We ran PBEsol on orthorhombic Al6W3Ta2 (Amm2) and found that its density of states within about 0.4 eV of the Fermi level is 0.476 states/eV per atom.

When Cu3Au-type Ni3Pt is calculated with r2SCAN, the density of states within about 0.4 eV of the Fermi level is 1.139 states/eV per atom, the spin polarisation near the Fermi level is -72.08 % and the largest spin moment on one atom is 0.879 μB.

We ran PBEsol on the point defect Au_{Ag} (4-fold site) in orthorhombic Al2Ag2La (Cmme) (sublattice concentration 1/12) and found that its density of states within about 0.4 eV of the Fermi level is 0.600 states/eV per atom.

We ran r2SCAN+SOC on the point defect Y_{Ba} in tetragonal Ca5Ba4 (I4/mmm) (sublattice concentration 1/12) and found that its density of states within about 0.4 eV of the Fermi level is 1.474 states/eV per atom.

We ran v2-sregTM on the neutral point defect V_{Zr} in rhombohedral Zr3Y5N8 (R-3m) (simulation box of 32 atoms) and found that its density of states within about 0.4 eV of the Fermi level is 0.124 states/eV per atom.

When tetragonal Al3Ni2Ta (P4/mmm) is calculated with HSE06, the density of states within about 0.4 eV of the Fermi level is 0.276 states/eV per atom.

When the point defect Pt_{Ir} (next to 6 Hf, 4 Ir and 2 Mg) in monoclinic Ir6Hf5Mg (C2/m) (sublattice concentration 1/12) is calculated with r2SCAN, the density of states within about 0.4 eV of the Fermi level is 0.549 states/eV per atom.

We ran optPBE-vdW on the point defect Ni_{Co} in cubic SnCo2Mn (Fm-3m) (sublattice concentration 1/16) and found that its density of states within about 0.4 eV of the Fermi level is 0.428 states/eV per atom, its net spin moment of the cell is 41.02 μB and its largest spin moment on one atom is 3.195 μB.

We ran r2SCAN+rVV10 on the point defect O_{P} in hexagonal Ti4N2PSb (P-6m2) (sublattice concentration 1/4) and found that its density of states within about 0.4 eV of the Fermi level is 0.534 states/eV per atom.

We ran LDA on rhombohedral YCaS2 (R-3m) and found that its density of states within about 0.4 eV of the Fermi level is 0.332 states/eV per atom.

We ran LDA on CaFe4Sb12 (Im-3) and found that its density of states within about 0.4 eV of the Fermi level is 0.775 states/eV per atom, its spin polarisation near the Fermi level is -35.34 % and its largest spin moment on one atom is 0.494 μB.

When Ruddlesden–Popper Cr3Sr4O10 is calculated with r2SCAN+rVV10 (remark: not the ground state), the density of states within about 0.4 eV of the Fermi level is 0.444 states/eV per atom, the spin polarisation near the Fermi level is 99.97 % and the largest spin moment on one atom is 1.815 μB.

When the point defect Ti_{Zr} in tetragonal PdZr2Sb3 (P-4m2) (doped with 12.5% titanium) is calculated with LDA, the density of states within about 0.4 eV of the Fermi level is 0.566 states/eV per atom.

We ran PBEsol on the neutral point defect V_{Ti} (site 1 of 2) in rhombohedral TaTiC (R3m) (simulation box of 24 atoms) and found that its density of states within about 0.4 eV of the Fermi level is 0.542 states/eV per atom.

We ran optB86b-vdW on the point defect In_{Ga} in hexagonal GaAu2Mg (P6_3/mmc) (sublattice concentration 1/8) and found that its density of states within about 0.4 eV of the Fermi level is 0.222 states/eV per atom.

We ran r2SCAN on monoclinic In8Au2Ir2CaSr3 (Cm) and found that its density of states within about 0.4 eV of the Fermi level is 0.440 states/eV per atom and its energy of mixing from Sr2IrAuIn4 and Ca2IrAuIn4 in the Amm2 structure is 0.242 meV/atom.

We ran HISS on orthorhombic Zn5Pt5La2 (Pmmm) and found that its density of states within about 0.4 eV of the Fermi level is 0.350 states/eV per atom.

When tetragonal AuNbZr2 (P4/mmm) is calculated with LDA, the density of states within about 0.4 eV of the Fermi level is 1.044 states/eV per atom.

We ran LDA on the neutral point defect V_{Cu} in orthorhombic Zn6CuRh (Pmm2) (simulation box of 32 atoms) and found that its density of states within about 0.4 eV of the Fermi level is 0.312 states/eV per atom.

When Ta2GaC MAX phase (P63/mmc) is calculated with SOGGA11, the density of states within about 0.4 eV of the Fermi level is 0.353 states/eV per atom.

We ran HSE06 on the neutral point defect V_{Ca} (4-fold site) in triclinic Ga3Cu8Ca3 (P-1) (simulation box of 28 atoms) and found that its density of states within about 0.4 eV of the Fermi level is 0.336 states/eV per atom.

When the point defect Rh_{Au} in cubic Au (Fm-3m) (sublattice concentration 1/27) is calculated with r2SCAN+SOC (remark: doubtful), the density of states within about 0.4 eV of the Fermi level is 0.291 states/eV per atom.

When LaLuCr2CSi2 (Cmcm) is calculated with OFR2, the density of states within about 0.4 eV of the Fermi level is 0.758 states/eV per atom.

When the point defect Se_{C} in rock salt TiC (Fm-3m) (sublattice concentration 1/27) is calculated with WC, the density of states within about 0.4 eV of the Fermi level is 0.197 states/eV per atom.

We ran HSE03 on the point defect Ga_{Si} in cubic PtCaSi (P2_13) (sublattice concentration 1/16) and found that its density of states within about 0.4 eV of the Fermi level is 0.244 states/eV per atom.

When the point defect Ga_{Si} (3-fold site) in monoclinic PtLaSi2 (C2/c) (sublattice concentration 1/16) is calculated with HSE06, the density of states within about 0.4 eV of the Fermi level is 0.308 states/eV per atom.

We ran MS-PBEl on the neutral point defect V_{C} (site 3 of 6) in trigonal TaZrC2 (P3m1) (simulation box of 36 atoms) and found that its density of states within about 0.4 eV of the Fermi level is 0.229 states/eV per atom.

When hexagonal Ir3Ti2Zr3 (P6_3/mcm) is calculated with LDA, the density of states within about 0.4 eV of the Fermi level is 1.000 states/eV per atom.

When triclinic AlZn3Sr3 (P-1) is calculated with HSE06, the density of states within about 0.4 eV of the Fermi level is 0.568 states/eV per atom.

When the point defect Mg_{Ti} in corundum-type Ti2O3 (sublattice concentration 1/16) is calculated with HSE06, the density of states within about 0.4 eV of the Fermi level is 0.025 states/eV per atom.

When the neutral point defect C_{i} in rhombohedral Bi3In4 (R-3) (simulation box of 28 atoms) is calculated with r2SCAN+SOC, the density of states within about 0.4 eV of the Fermi level is 0.437 states/eV per atom.

We ran LDA on neutral vanadium on the Ga site in tetragonal GaMnV (I4mm) (simulation box of 27 atoms) and found that its density of states within about 0.4 eV of the Fermi level is 0.786 states/eV per atom.